First-principles data

r2SCAN+rVV10 run on uncharged 180° domain wall in an NbOI2-type monolayer of NbOBr2, at +4% strain along the metal-oxygen chain axis with the other axis held, started between two pairs of chains, two walls per 4 cells (remark: not checked against measurements; the wall may be at a saddle, and functionals differ widely) finished: DW energy EDW (negative if the striped state is preferred) = 0.73 meV/Å, wall width (from the steepest gradient between rows) = 4.0 Å, ratio of the peak polar displacement between domain walls to that of the monodomain layer = 1
DFT-LDA run on uncharged 180° domain wall in an NbOI2-type monolayer of NbOI2, at +2% strain along the metal-oxygen chain axis with the other axis held, started within a pair of chains, two walls per 4 cells (remark: not checked against measurements; the wall may be at a saddle, and functionals differ widely) finished: DW energy EDW (negative if the striped state is preferred) = 0.45 meV/Å, wall width (from the steepest gradient between rows) = 3.2 Å, ratio of the peak polar displacement between domain walls to that of the monodomain layer = 0.99
DFT-LDA run on uncharged 180° domain wall in an SnS-type monolayer of SnS, at +2% strain along the armchair axis with the other axis held, started on a row with an upper metal, two walls per 10 cells (remark: not checked against measurements; the walls overlap; the wall may be at a saddle, and functionals differ widely) finished: DW energy EDW (negative if the striped state is preferred) = 8.76 meV/Å, ratio of the peak polar displacement between domain walls to that of the monodomain layer = 0.67
DFT (PBEsol) run on uncharged 180° domain wall in an SnS-type monolayer of GeS, started between two rows, two walls per 6 cells (remark: not checked against measurements; the wall may be at a saddle, and functionals differ widely) finished: DW energy EDW (negative if the striped state is preferred) = 60.84 meV/Å, ratio of the peak polar displacement between domain walls to that of the monodomain layer = 0.87
DFT-LDA run on an uncharged 180° domain wall in an SnS-type monolayer of SnSe, at +4% strain along the armchair axis with the other axis held, started between two rows, two walls per 10 cells (remark: not checked against measurements; the walls overlap; the wall may be at a saddle, and functionals differ widely) finished: DW energy EDW (negative if the striped state is preferred) = 14.87 meV/Å, ratio of the peak polar displacement between domain walls to that of the monodomain layer = 0.79
DFT (PBEsol) run on uncharged 180° domain wall in an NbOI2-type monolayer of NbOCl2, started within a pair of chains, two walls per 2 cells (remark: not checked against measurements; the wall may be at a saddle, and functionals differ widely) finished: DW energy EDW (negative if the striped state is preferred) = 0.92 meV/Å, ratio of the peak polar displacement between domain walls to that of the monodomain layer = 0.97